Calculated properties

[r²SCAN] orthorhombic Ag1 O2 Rb1 (space group Cmcm, no. 63): calculated energy band gap = 1.47 eV
[HSE06] monoclinic F4 Li1 Mn1(010) surface (space group P2₁/c, no. 14), slab thickness = 11.6 Å: calculated energy band gap = 3.94 eV
[HSE06] tetragonal Li2 S4 Si1 Zn1(100) surface (space group I4̄, no. 82), slab thickness = 11.1 Å: calculated energy band gap = 4.00 eV; vs lab value: bulk Li2 S4 Si1 Zn1 (orthorhombic): band gap = 3.9 eV
[HSE06] MgSc2SnO6, (10-10) film, about 9 Å thick (on the ordered crystal's own axes), with Al for the outermost Sc: calculated energy band gap = 2.07 eV
[HISS] Na2PtSe2 (space group Cmc21), (100) surface, 3.7 Å film: calculated energy band gap = 2.08 eV
[MS1] hexagonal Ni2 Te1 Y2(112̄0) surface (space group P6̄m2, no. 187), slab thickness = 8.0 Å: calculated energy band gap = 0.00 eV
[HISS] orthorhombic Co2 Cu1 F8 Sr1(100) surface (space group Cmmm, no. 65), slab thickness = 10.2 Å: calculated energy band gap = 4.00 eV
[rVV10] monoclinic Nb1 S8 Sn1 Ti2 (space group C2, no. 5), 2D form, thickness of 2 layers: calculated energy band gap = 0.00 eV
[HISS] Ba3In2O4S2 (space group I4/mmm): calculated energy band gap = 1.91 eV
[HSE06] Pd2 S2 Y7, (010)-cut slab, roughly 15 angstroms thick, using the ordered phase's crystallographic axes, outermost yttrium atoms replaced by lanthanum: calculated energy band gap = 0.00 eV
[r²SCAN0] triclinic Ag2 Ba1 S2 Se1 Sn1 Te1 (space group P1, no. 1): calculated energy band gap = 2.15 eV
[HSE12] alpha-TeVO₄: calculated energy band gap = 3.24 eV